Computed values

Formula; Symmetry; Functional; Result
CeFe2Ge2; I4/mmm; r2SCAN; formation energy per atom -0.44 eV/atom
potassium hydrogen oxalate (KHC2O4); P21/c; r2SCAN+rVV10; "C11 47.9 GPa; C12 20.4 GPa; C13 36.4 GPa; C22 58.4 GPa; C23 21.4 GPa; C33 40.8 GPa"
CHN5O2; P21; r2SCAN+rVV10 shifted to the HSE06 gap; "589 nm refractive index for polarization 5° off the c-axis 1.70; index of refraction along b at a wavelength of 589 nm 1.81; index of refraction at 589 nm approximately perpendicular to the bc-plane 1.82"
GeIrSe4; C2/m; r2SCAN+rVV10; "bare plasma frequency ω_pl 2.42 eV; RMS Fermi velocity 2.41 ×10⁵ m/s; ρ·λ 22.7 ×10⁻¹⁶ Ω m²; minimum plasma energy ħω_p 1.78 eV; Drude plasma energy (maximum over directions) 3.11 eV; ρ_0λ along the best axis 14.2 ×10⁻¹⁶ Ω m²"
SrAgAl2Si; Imm2; r2SCAN; "C11 129 GPa; C12 32.2 GPa; C13 44.8 GPa; C22 121 GPa; C23 36.6 GPa; C33 149 GPa"
Pd2PtSb4; C2/m; r2SCAN; C46 11.6 GPa
CeRu3B2; P6/mmm; r2SCAN; "bare Drude plasma energy 3.91 eV; minimum Drude plasma frequency over polarization directions 3.22 eV; lowest plasmon frequency 12.71 eV; solar-weighted absorptance of an optically thick sample 41 %; T_lum (film thickness 10 nm) 18 %; hyperbolic bandwidth 0.00 eV"
CaMg30CoO32; P4/mmm; r2SCAN+U; formation energy per atom -2.98 eV/atom